| Formula | Symmetry | System | Functional | Remark | Result |
|---|---|---|---|---|---|
| zinc-blende GeSi | - | La_Ge, with the pure elements as reservoirs | rev-vdW-DF2 with HSE06 band edges | not converged with the cell's size; not checked against measurements | formation energy (EF = Eg/2) 1.94 eV; favored charge state for the Fermi level at the gap center -1 e |
| Si(100)-p(2×2) (bare surface, buckled dimers) | - | reaction SiCl4 → SiCl3* + Cl*, 1.18 nm² cell, gas at 10 Pa | transition-state theory on HSE06-D3(BJ)//r2SCAN+rVV10 | r2SCAN+rVV10 missed its lab check on sticking probabilities; a lower path may exist; the path was followed in a higher electronic state; with estimated vibrations | kB T² d ln k/dT for the reaction from the adsorbed state at 250 °C 0.39 eV; common logarithm of the forward reaction rate coefficient (per second, from the adsorbed state) at 250 °C 8.9; log10 kr (reverse reaction, kr in s⁻¹) at 250 °C -9.9; log10 of the reaction probability per impingement at T = 250 °C -1.8 |
| lead | Fm-3m, no. 225 | [011] step on the (100) surface, unreconstructed, one layer high, from the vicinal (9 -1 1) surface with terraces 15.7 Å wide | LDA on rescaled PBEsol geometries | the same calculation in r2SCAN+rVV10 missed its lab check; not converged with the slab's thickness or the k-mesh | ledge formation energy per edge repeat unit 70 meV; E_step per unit length 20.2 meV/Å |
| gas-phase dissociative electron attachment e⁻ + Al(tBu) → Al + tBu⁻ | - | - | ωB97M-V//ωB97X-D3(BJ) | not checked against measurements | thermochemical reaction threshold ΔE(0 K) 2.65 eV |
| bare, unpassivated (110) RuAl | - | C atom (bonded to 3 H and C; one of 3 alike) of intact adsorbed AlEt3, coverage 1.00 per nm² | r2SCAN on r2SCAN+rVV10 geometries | - | ground-state QTAIM charge of C 0.02 e; net Bader charge of the core-ionized carbon atom, core-hole charge included -1.09 e; change in adsorbate Bader electron population from the ground state to the core-hole state (overestimates electron transfer) 0.49; initial-state ΔBE(C 1s) range across like atoms (max − min) 0.51 eV |
| gaseous PbS2 | - | name: lead disulfide | PBE0-D3(BJ)//ωB97X-D3(BJ) | not checked against measurements | IE_v 9.32 eV; adiabatic ionisation potential (AIP) 9.33 eV; vertical electron affinity 1.25 eV; EA_ad 2.44 eV; VDE (anion) 3.16 eV |
| o-hafnium oxide | Pca2_1, no. 29 | O_i, charge -1, spin 1/2, about C1 symmetry, nucleus: Hf with 7 O at 2.05 to 2.21 Å, 2.07 Å from the atom with the most spin | DD-PBE0 on HSE06 geometries | this charge is never the stable one; the electron may be partly the host's own; the isotropic part lacks core polarization | isotropic hyperfine coupling constant of ¹⁷⁷Hf -11.0 MHz; axial hyperfine constant b of hafnium-177 with A∥ = a + 2b -0.43 MHz |
| amorphous Ta2O5 with 4.7 OH per nm² | - | reaction O-H* + Ru(EtCp)2 → O-Ru(EtCp)* + EtCpH (Ru(EtCp)2 = bis(ethylcyclopentadienyl)ruthenium) at a full inhibitor layer of aniline (bound by aniline + OH* → C6H6N* + H2O; 3.9 per nm²), less one molecule per cell,, 1.27 nm² cell, gas at 10 Pa | transition-state theory on r2SCAN+rVV10 | not checked against measurements; crowded by its periodic images; from a constrained structure, not a true saddle; one patch of a glass that a learned potential made; the product can fall back, so it assumes a further step that takes 1 s; the slab has a lower form; with estimated vibrations | log10 of the net rate per site in s⁻¹ at 150 °C, for this reaction in the absence of competing ones -19.5; log10 of the net rate per site in s⁻¹ at 250 °C, for this reaction in the absence of competing ones -15.8; log10 of the net rate per site in s⁻¹ at 350 °C, for this reaction in the absence of competing ones -12.5 |
| clean Cu(111) | - | band of the N-C stretch of C bonded to two C and N (mixed with the skeletal bend at C bonded to two C and N; C-C stretch of CH bonded to two C; one mode per cell) at the reacting site after the step aniline → NHPh* + H* (aniline dissociates at a bond to H), 0.9 nm² cell | rev-vdW-DF2 | such values missed their lab check in r2SCAN+rVV10; the product may have lower forms | harmonic frequency 1207 cm⁻¹ |
| Pca21-phase Hf0.5Zr0.5O2 with V on 12.5% and vacancies on 3.12% of the cation sites, the vacancies compensating the dopant charge | - | stress-free, one quasi-random Zr14Hf13V4O64 cell, lowest unconstrained path found for polarization reversal in 32 formula units | HSE06 on r2SCAN+rVV10 geometries | not checked against measurements | polarisation switching barrier 35.2 meV per formula unit |
| MnCl(CO) + CO dissociation channel of the isolated MnCl(CO)2 molecule | - | - | B2GP-PLYP-D3(BJ)//ωB97X-D3(BJ) | not checked against measurements; spin-contaminated | dissociation energy at 0 K 0.68 eV |
| an isolated pair of neutral O and Mg atoms | - | lowest electronic state found, the interaction energy over the bare nuclei's repulsion | scalar-relativistic r2SCAN | not checked against measurements | interatomic screening function at 1.3 Å separation 0.00235; interatomic screening function at 1.4 Å separation -0.000181; interatomic screening function at 1.5 Å separation -0.00183 |
| solid Gd(C8H17N2)3 (C8H17N2 has SMILES CC[N-]C(C)=NC(C)(C)C) | - | molecular crystal, space group P21/c, 4 formula units per primitive cell | rev-vdW-DF2 | - | ρ_calc 1.384 g cm⁻³; lattice parameter along the unique axis 19.348 angstrom |
| third transition state in the aqueous cleavage of the Si-O bond of Si(OH)3-OAl(OH)2(H2O) (a cluster model of a silicate of Al) by HF with H3O⁺ | - | 3 further explicit waters, etchant at 1 mol/L, its parts already together, associative path; at this point: Si-O breaks | B3LYP-D4/C-PCM | - | length of the Si–O bond to the leaving group 2.318 angstrom; imag. freq. (abs. value) 111 cm⁻¹ |
| otherwise H-covered 4H-SiC(000-1) | - | reaction H(g) + Cl* → HCl(g) (abstraction by a radical) at a surface C atom, a neighbouring C bears H, 0.98 nm² cell | ωB97M-V//r2SCAN+rVV10 | not checked against measurements | adsorption energy before reaction (negative if bound) 0.05 eV; ΔE_rxn from the separated reactants to the separated products -0.74 eV; energy of the adsorbed products relative to the separated reactants, before desorption -0.93 eV; energy of desorption of the gaseous product 0.20 eV |
| Cu4MgY | F-43m, no. 216 | averaged over orientations, single crystal with fully diffuse surfaces | RPBE + a Boltzmann size-effect model | not checked against measurements; its bulk resistivity comes from a calculation that missed its lab check | 295 K resistivity of a 5 nm-thick film 26.8 μΩ·cm; 295 K resistivity of a 10 nm-thick film 20.3 μΩ·cm; 295 K resistivity of a 20 nm-thick film 16.8 μΩ·cm; 295 K resistivity of a 50 nm-thick film 14.8 μΩ·cm |
| gaseous RuO2I | - | name: iododioxoruthenium | r2SCAN-D4//ωB97X-D3(BJ) | not checked against measurements; a ground state's spin is unsure | adiabatic ionisation potential (AIP) 9.55 eV |
| amorphous In-Ga-Zn oxide (In:Ga:Zn = 2:1:2) | - | Zn atom (bonded to 4 O; 3.80 Å from the defect) at an O vacancy (charge 0; the missing O was bonded to 3 In and 1 Ga; nearest metals Ga at 1.8 Å, In at 2.0 Å, In at 2.4 Å, In at 2.5 Å and Ga at 3.5 Å) | LAK on r2SCAN geometries | such values missed their lab check; a learned potential made the glass | zinc-67 quadrupolar coupling C_Q 25.0 MHz |
| Si–Si bond-breaking reaction of NH4⁺/F⁻ with SiH(SiH3)2-SiH3, a cluster model for silicon, in water | - | 3 further explicit waters, etchant at 1 mol/L, its parts already together, associative path | r2SCAN-D4/SMD//B3LYP-D4 | this method missed its lab check; the change with temperature is unreliable | log10 k (Eyring, per bond, k in s⁻¹, 80 °C, 1 M preassociated etchant) -7.9 |
| gaseous MnF2⁺ | - | quintet, cation of: manganese difluoride | ωB97X-D3(BJ) | - | harmonic wavenumber of normal mode 1 of 3 in order of increasing frequency 208 cm⁻¹; harmonic wavenumber of normal mode 2 of 3 in order of increasing frequency 810 cm⁻¹; harmonic wavenumber of normal mode 3 of 3 in order of increasing frequency 829 cm⁻¹ |
| rutile TiO2 with 1 Ti replaced by Bi and 1 interstitial hydrogen in a supercell of 8 formula units | - | lowest arrangement found, stress-free, space group P1, the ideal rutile cell's axes a ≤ b | r2SCAN+rVV10 | not checked against measurements; undoped rutile TiO2 comes out much too soft; includes local shifts around the defects | average a-axis polar displacement of titanium atoms 0.085 angstrom; average b-axis polar displacement of titanium atoms 0.059 angstrom; average polar displacement of Ti along c 0.006 angstrom |
| Si_3≡C• defect near the interface of SiO2 on the polar faces of 4H-SiC | - | 0.8 Å into the 4H-SiC from interface 2, the C face, (000-1), of 4H-SiC against SiO2, total charge 0, reaction: C• + HF → C-F + H | r2SCAN+rVV10 | one path at one site in one model; not checked against measurements | Ea (forward) 3.12 eV; backward barrier 0.60 eV; ΔE_rxn 2.52 eV |
| aluminum substituted on the hafnium site at the 180° domain wall on (010) in ferroelectric Pca2_1 HfO2 | - | with the tetragonal pattern reversed and the polar layers in register, which is locally Pbca, charge -1, defect at (0, 0, 0) of the non-polar parent's cell, one defect per 53 Å² of wall | HSE06 on r2SCAN+rVV10 geometries | not checked against measurements; uncorrected for its images' field, which can attract the wall | domain-wall binding energy of the defect (positive = bound) 0.011 eV; absolute energy difference between the two domains 0.000 eV |
| CH3CH2CH2* → CH3CHCH2* + H* on Ni/Si-terminated NiSi(111) | - | - | harmonic transition-state theory on r2SCAN+rVV10//rev-vdW-DF2 | the same calculation in rev-vdW-DF2 missed its lab check on barriers; the barrier may be too low, as DFT didn't follow the whole path | log10 of the forward rate coefficient in s⁻¹ at 200 °C -1.3; log10 of the forward rate coefficient in s⁻¹ at 300 °C 1.1; log10 of the forward rate coefficient in s⁻¹ at 400 °C 2.9; log10(k_rev/s⁻¹) at 300 °C, per site at unit coverages -1.4 |
| gaseous MoMe5 | - | name: pentamethylmolybdenum | binary-encounter-Bethe (BEB) theory on Hartree-Fock orbitals with an ωB97M-V threshold | not checked against measurements; Hartree-Fock's electronic state may differ from DFT's | total electron-impact ionization cross section at 50 eV 19.7 Å²; total electron-impact ionization cross section at 70 eV 20.7 Å²; total electron-impact ionization cross section at 100 eV 20.1 Å²; total electron-impact ionization cross section at 200 eV 15.8 Å²; total electron-impact ionization cross section at 500 eV 9.19 Å²; total electron-impact ionization cross section at 1000 eV 5.55 Å² |
| polar dissociation of an isolated Co(SiCl3)(CO)2 molecule to Co(CO)2⁺ and SiCl3⁻ by electron impact | - | - | ωB97M-V//ωB97X-D3(BJ) | not checked against measurements; a ground state's spin is unsure | thermochemical reaction threshold ΔE(0 K) 5.93 eV |
| CCHCHC(C)C adsorbed on Ir(211) | - | - | rev-vdW-DF2 | this method missed its lab check | formation energy referenced to gas-phase CH4 and H2 6.43 eV |
| SiCl2 + OH dissociation channel of the isolated SiCl2(OH) molecule | - | - | r2SCAN-D4//ωB97X-D3(BJ) | not checked against measurements | dissociation energy at 0 K 3.74 eV |
| one S adatom on unsupported puckered single-layer GeS | - | - | r2SCAN+rVV10 + SOC | such values missed their lab check | trap level Et − Ev (+/0) -0.23 eV; trap depth Ec − Et (+/0) 2.19 eV; ε(+1/0) vs. vacuum -5.57 eV; trap level Et − Ev (0/-) 1.91 eV; trap depth Ec − Et (0/-) 0.05 eV; ε(0/-1) vs. vacuum -3.43 eV |
| SnPdSc | P-62c, no. 190 | r2SCAN structure | PBEsol + Boltzmann transport with a constant mean free path | not checked against measurements | three-axis average of the transverse orbital MR at a field-mean free path product of 100 T nm 2.8 %; three-axis average of the transverse orbital MR at a field-mean free path product of 1000 T nm 67 %; orbital LMR at B × MFP = 100 T nm (mean of three axes) 0.84 %; orbital LMR at B × MFP = 1000 T nm (mean of three axes) 16 % |
| C substituting for Si at the coincidence interface of Si-terminated CoSi2(111) with Ti(0001) | - | one solute atom per 0.86 nm², matched at 7:12 surface cells, rotated by 10.9°, Ti strained by -2.2% and -2.2% | r2SCAN | not checked against measurements; an idealized interface, with no sites tried inside the Ti; the partner has distorted; the host has moments that may be an artifact; the interface was relaxed in a higher electronic state; the solute relaxes over 1 Å off that site | solute segregation energy to the energetically preferred site from a substitutional site in bulk CoSi2 (negative if bound) -2.64 eV |
| ligand exchange [Sn(OH)4(H2O)2] + C6H6O2 → [Sn(C6H4O2)(OH)2(H2O)2] + 2 H2O in water | - | ligand, in any protonation state: catecholate | PBE0-D3(BJ)/SMD//B3LYP-D4 with 12 explicit outer waters | not checked against measurements, and ωB97M-V/SMD's mean absolute error on binding constants is 1.8 log units | decimal logarithm of the equilibrium constant K at 25 °C 7.2 |